At the PET-MAD-S 1.6 (machine-learned potential) level, LiLuH₄ (I4₁/a) (remark: without LO-TO splitting) shows an ω_max(Γ) of 1403 cm^-1.

According to GGA-PBEsol, LiNaAl₂Se₄ (I4̄2m) has a compression modulus of 40 GPa.

At the HSEsol+SOC level, Ba₂NiAg₃Si₂ (P3m1) shows a cell volume per atom of 23.2 Å3/atom.

According to r²SCAN, Nb₂Co₂SiGe (P4̄m2) (+2.4% uniaxial strain along [001], other dimensions held) has a strain energy per atom of 8.735 meV atom⁻¹ and a uniaxial stress σ (positive in tension) of 7.802 GPa.

According to PET-OMat-S (machine-learned potential), Al4Se3S2 (C2/m) has a G_VRH of 33.86 GPa, a Hill-averaged Young's modulus of 84.35 GPa, a Poisson's ratio (Voigt–Reuss–Hill average) of 0.246, a speed of sound (longitudinal, polycrystalline) of 5.160 km/s, a transverse acoustic velocity vT in polycrystalline form of 2.996 km/s and a ΘD (elastic) of 364.6 K.

At the HSE06 level, MnFe₂ (Cmcm) shows a density of states N(E) averaged over approximately EF ± 0.2 eV of 0.750 states/eV per atom.

At the GGA-PBEsol level, LiLu₂RuO₆ (C2/m) shows a net spin moment of 0.30 μB per atom.

At the HSE06 level, Pb₂AlBiO₆ (I4/m) shows a formation energy from the elements of -1.40 eV atom⁻¹.

At the r²SCAN level, SrRh₆Sn₃As (P6̄m2) shows a formation energy from the elements of -0.57 eV atom⁻¹.

According to HSE06, VTe₂ (P6₃mc) has a largest local spin magnetic moment μ_spin of 1.797 μB.

According to PET-OMat-S (machine-learned potential), Y₆P₃As₂Bi (C2/m) has a frequency of the lowest Γ-point optical mode (negative values denote imaginary frequencies) of 65.22 cm^-1.

According to PET-OMat-S (machine-learned potential), FeCu₂ (P2₁/m) (remark: not the ground state) has a compression modulus of 145 GPa.

According to r2SCAN+rVV10, PbSnS₂ (Amm2) (-1% biaxial strain in the (001) plane) has a calculated band-gap energy of 0.54 eV. Measurements on unstrained PbSnS2 (Pnma) find an optical gap of 1.05 eV.

At the r2SCAN+rVV10 level, Sc₂Rh₄ZnAl (R3̄m) (on the lattice of Sc2Rh4ZnSn) shows a density of states N(E) averaged over approximately EF ± 0.2 eV of 0.319 states/eV per atom.

According to HISS, LaGa₂ (P6/mmm) has a calculated band-gap energy of 0.00 eV. In experiments on LaGa2 (P6/mmm), the band gap is 0 eV (a metal, no gap).

According to r²SCAN, Ga₂PN (Pmc2₁) has a transverse acoustic velocity vT in polycrystalline form of 3.877 km/s and a ΘD (elastic) of 515.3 K.

At the BEEF-vdW level, Zr₂FeRh (Cmmm) shows a cell volume per atom of 17.2 Å3/atom.

According to SevenNet-l3i5 (machine-learned potential), Mg₆TiS₈ (Fm3̄m) (remark: without LO-TO splitting) has an ω_max(Γ) of 312 cm^-1.

According to WC, B2 MnPd (-1% biaxial strain in the (111) plane) (remark: not the ground state) has a net spin moment of 2.17 μB per atom.

According to r2SCAN+SOC, Pd₂AuCuSn₄ (P312) has a density of states N(E) averaged over approximately EF ± 0.4 eV of 0.350 states/eV per atom and a ΔE relative to the P3̄m1 configuration of 10.19 meV atom⁻¹.

At the r²SCAN level, La₈IrRuZn₆ (Cmmm) shows a lattice parameter a of 7.375 angstrom, a unit-cell edge length b of 14.90 angstrom, a length of lattice vector c of 7.374 angstrom, a ρ_calc of 7.367 g cm⁻³, a mean distance to the closest neighbouring atom of 3.171 angstrom and a shortest Ru nearest-neighbour distance of 3.159 angstrom.

According to LDA, HfMoS₃Te (P3m1) (on the lattice of HfZrS3Te) (remark: doubtful: the average over energy may be far from the value at the Fermi level itself, and can even change the other way) has a density of states N(E) averaged over approximately EF ± 0.2 eV of 0.593 states/eV per atom.

According to r²SCAN, Sc₃Zn₄Si₄ (Immm) (-1.2% uniaxial strain along [010]) has a longest Zn bond length in the first coordination shell of 2.871 angstrom and an average Poisson strain of 0.342 %.

According to r2SCAN+D3(BJ), hexagonal Sb₂Te (+3% uniaxial strain along [11-20], other dimensions held) has a density of states N(E) averaged over approximately EF ± 0.2 eV of 0.065 states/eV per atom, a strain energy per atom of 7.257 meV atom⁻¹ and a uniaxial stress σ (positive in tension) of 2.390 GPa.